Simulation summary

We ran PBEsol + harmonic transition-state theory on rescaled r²SCAN geometries and vibrations on F migration by the interstitial mechanism in Ta5N6 (P63/mcm) (in the fastest direction, along [001], under 1 bar each of HF and H2, as if the solution stayed dilute and no compound formed) (remark: not checked against measurements; the real crystal is probably full of vacancies, unlike this ideal one; one saddle of the network is mostly a move of host atoms, with an assumed prefactor) and found that its log₁₀[Φ/(atoms m⁻¹ s⁻¹)] at 100 °C is -55.2, its log₁₀[Φ/(atoms m⁻¹ s⁻¹)] at 400 °C is -23.0 and its log₁₀[Φ/(atoms m⁻¹ s⁻¹)] at 800 °C is -8.0. When F migration by the interstitial mechanism in TaN (P-62m) (on the way F takes a site of N and pushes that atom out, in the fastest direction, nearly isotropic, under 1 bar of F2, as if the solution stayed dilute and no compound formed) is calculated with r²SCAN + harmonic transition-state theory (remark: not checked against measurements; a lower path may have been missed; beyond the dilute limit, so only a formal value), the log₁₀[Φ/(atoms m⁻¹ s⁻¹)] at 100 °C is -27.9, the log₁₀[Φ/(atoms m⁻¹ s⁻¹)] at 400 °C is -7.3 and the log₁₀[Φ/(atoms m⁻¹ s⁻¹)] at 800 °C is 2.2. We ran r²SCAN + harmonic transition-state theory on N diffusing interstitially in hexagonal TaSi2 (P6_222, No. 180) (parallel to the (001) plane, where diffusion is fastest, p(N2) = 1 bar, dilute limit, compound formation neglected) (remark: not checked against measurements; a lower path may have been missed) and found that its log₁₀[Φ/(atoms m⁻¹ s⁻¹)] at 100 °C is -19.5, its log₁₀[Φ/(atoms m⁻¹ s⁻¹)] at 400 °C is -2.9 and its log₁₀[Φ/(atoms m⁻¹ s⁻¹)] at 800 °C is 4.8. When B diffusing interstitially in cubic Nb (Im-3m, No. 229) (B2H6/H2 atmosphere at 1 bar per gas, treated as a dilute solid solution with no compound precipitation) is calculated with RPBE + harmonic transition-state theory on rescaled r²SCAN geometries and vibrations (remark: the same calculation in r2SCAN missed its lab check on diffusivities; beyond the dilute limit, so only a formal value), the log₁₀[Φ/(atoms m⁻¹ s⁻¹)] at 100 °C is 16.7, the log₁₀[Φ/(atoms m⁻¹ s⁻¹)] at 400 °C is 21.6 and the log₁₀[Φ/(atoms m⁻¹ s⁻¹)] at 800 °C is 24.0. When Br migration by the interstitial mechanism in TiAl3 (I4/mmm) (at rest Br takes a site of Al and pushes that atom out, in the fastest direction, within the (001) plane, under 1 bar each of HBr and H2, as if the solution stayed dilute and no compound formed) is calculated with PBEsol + harmonic transition-state theory on rescaled r²SCAN geometries and vibrations (remark: not checked against measurements; one saddle of the network is mostly a move of host atoms, with an assumed prefactor), the log₁₀[Φ/(atoms m⁻¹ s⁻¹)] at 100 °C is -60.5, the log₁₀[Φ/(atoms m⁻¹ s⁻¹)] at 400 °C is -26.2 and the log₁₀[Φ/(atoms m⁻¹ s⁻¹)] at 800 °C is -10.1. When S diffusing interstitially in trigonal Ni2Al3 (P-3m1, No. 164) (resting configuration: S substituting for Ni, displaced Ni atom pushed off its site, maximum-diffusivity direction within the (001) plane, P_S2 = 1 bar, dilute solution assumed, no compound formed) is calculated with r²SCAN+rVV10 + harmonic transition-state theory on rescaled r²SCAN geometries and vibrations (remark: not checked against measurements; the lowest interstitial has a host atom off its site, which may take a high barrier to reach; in the undisturbed crystal it would dissolve less, bind to vacancies more strongly and perhaps move faster; one saddle of the network is mostly a move of host atoms, with an assumed prefactor; reaching this path from the most stable site may cost more), the log₁₀[Φ/(atoms m⁻¹ s⁻¹)] at 100 °C is 0.0, the log₁₀[Φ/(atoms m⁻¹ s⁻¹)] at 400 °C is 7.9 and the log₁₀[Φ/(atoms m⁻¹ s⁻¹)] at 800 °C is 11.5. When P diffusing interstitially in tetragonal TiAlN2 (I4_1/amd, No. 141) (resting configuration: P substituting for N, displaced N atom pushed off its site, maximum-diffusivity direction within the (001) plane, P_P2 = 1 bar, dilute solution assumed, no compound formed) is calculated with r²SCAN + harmonic transition-state theory (remark: not checked against measurements; the small cell strains the interstitial, raising its energy; the small cell strains the saddle, raising its energy; one saddle of the network is mostly a move of host atoms, with an assumed prefactor), the log₁₀[Φ/(atoms m⁻¹ s⁻¹)] at 100 °C is -102.0, the log₁₀[Φ/(atoms m⁻¹ s⁻¹)] at 400 °C is -48.7 and the log₁₀[Φ/(atoms m⁻¹ s⁻¹)] at 800 °C is -24.0. We ran r²SCAN+rVV10 + harmonic transition-state theory on rescaled r²SCAN geometries and vibrations on Cl diffusing interstitially in orthorhombic ZrSi2 (Cmcm, No. 63) (Cl on the Si site with that atom kicked out in the ground state, along the fastest diffusion direction, [100], HCl and H2 at 1 bar each, assuming a dilute solution and no compound formation) (remark: not checked against measurements; one saddle of the network is mostly a move of host atoms, with an assumed prefactor; reaching this path from the most stable site may cost more) and found that its log₁₀[Φ/(atoms m⁻¹ s⁻¹)] at 100 °C is -62.1, its log₁₀[Φ/(atoms m⁻¹ s⁻¹)] at 400 °C is -26.9 and its log₁₀[Φ/(atoms m⁻¹ s⁻¹)] at 800 °C is -10.4.